DFT results

According to r²SCAN, monoclinic AgAuF3 (space group P2_1/c) has an electron band mass of 1.80 m₀.

According to r2SCAN+rVV10, tetragonal Fr2YbBr4 (space group I4/mmm) has an electron band mass of 0.33 m₀.

According to r²SCAN, hexagonal Sr3C3Te (space group P-6m2) has an electron band mass of 1.10 m₀.

At the r2SCAN+rVV10 level, orthorhombic Rb2BeTiSe4 (space group Fddd) shows an electron band mass of 1.70 m₀.

At the r2SCAN+U level, CaAcCr2O8 (space group I-4m2) shows an electron band mass of 4.70 m₀.

According to r2SCAN+rVV10, monoclinic CsTlWS4 (space group P2_1/m) has an electron band mass of 1.70 m₀.

According to r²SCAN, Pb2CuUS5 (space group Cmc21) has an electron band mass of 12.00 m₀.

According to r2SCAN+rVV10, monoclinic CaMgCl4 (space group P2/m) has an electron band mass of 0.62 m₀.

At the r2SCAN+rVV10 level, C12H18O2S (space group P-1) shows an electron band mass of 6.00 m₀.

According to r²SCAN, orthorhombic CsSbTeO6 (space group Imma) has an electron band mass of 0.29 m₀.

According to r2SCAN+rVV10, tetragonal ZnMnGa4Se8 (space group P-4) has an electron band mass of 0.27 m₀.

According to r²SCAN, Zn2Ga2O5 (space group R3m) has an electron band mass of 0.24 m₀.